Computed values

Crystal	Space group	System	Method	CBM depth below vacuum [eV]
cubic Ca₆NbO₈(110) surface	Fm3̄m, #225	half a plane of Ca termination above 2 O, from the bulk band edges	HSE06	2.37
monoclinic lutetium thiophosphate(100) surface	P2₁/c, #14	S termination above S and S, from the bulk band edges	HSE06	3.96
orthorhombic Na₂LiGaAs₂(010) surface	Cmce, #64	Na termination above As, from the bulk band edges	HSE06	1.46
cubic strontium magnesium tungstate(111) surface	-	half a plane of Mg termination above SrO₃, from the bulk band edges	HSE06	0.65
rhombohedral BaZn(CO₃)₂(011̄2) surface	R3̄, #148	O termination above C, O, O and BaZn, from the bulk band edges	r2SCAN	2.87
monoclinic gallium tantalate(111) surface	C2/m, #12	O termination above TaO and Ga, from the bulk band edges	r2SCAN	3.29
triclinic Mn₃Sb₄(N₂H₄)₂(OH)₂S₈(001) surface	P1̄, #2	Sb termination above S, S, Sb and S, from the bulk band edges	r²SCAN+rVV10	4.17
CaV3O8	C2/m	(101) surface, ending in O over O and 2 O, from the bulk band edges	r²SCAN+U	5.74
rhombohedral Sr₃GeN₃(101̄1) surface	R3̄, #148	Sr termination above N, from the bulk band edges	HSE06	1.48
rhombohedral Bi₆MnSe₁₀(0001) surface	R3̄m, #166	Se termination above Bi, Se, Bi, Se, Se, Bi and Se, from the bulk band edges	r²SCAN+rVV10	4.94
orthorhombic C₇H₈BNO₂(010) surface	P2₁2₁2₁, #19	H (out of H₂N) termination above 2 H (out of H₂O), C (out of CH), C₂H (out of C₃H₂), O, CH (out of C₃H₂), H (out of CH), 2 C, B, H, O (out of H₂O), HN (out of H₂N) and C, from the bulk band edges	r²SCAN+rVV10	2.18
orthorhombic GST124(010) surface	Pbam, #55	Te termination above Sb, from the bulk band edges	HSE06	4.14
rhombohedral Ge₃As₂Te₆(0001) surface	R3̄m, #166	Te termination above As, from the bulk band edges	HSE06	4.09
rhombohedral Sr₃CaIrO₆(101̄1) surface	R3̄c, #167	O termination above SrCa, from the bulk band edges	r2SCAN	2.37
trigonal SrIr₂O₆(21̄1̄4) surface	P3̄1m, #162	SrO (out of SrIr₂O₂) termination above 2 O, Ir₂O (out of SrIr₂O₂) and 2 O, from the bulk band edges	r2SCAN	4.51
orthorhombic bismuth thiophosphate(112) surface	Ibca, #73	S termination above S, half a plane of S and 2 S, from the bulk band edges	r²SCAN+rVV10	4.70